Simulation summary

O-deficient, Mn-doped monoclinic HfO2 (P21/c), 9.38% of cation sites holding Mn and 4.69% of O sites empty for charge neutrality, fully relaxed, single Hf29Mn3O61 SQS
functional: r²SCAN+rVV10
average Bader charge per Mn atom: 1.52 e
average Bader charge per Hf atom: 2.71 e
average Bader charge per O atom: -1.36 e